{"compound": "anion-first AlSb-on-Ge₅Sn₃ heterojunction at a strain of −1.2%", "method": "GGA-PBEsol", "abs(ε_barrier) [%]": 3.75}
{"compound": "InAs-on-Al₃GaSb₄ stack (Al₃GaSb₄ strain −1%, cation-first sequence)", "method": "GGA-PBEsol", "abs(ε_barrier) [%]": 0.0323}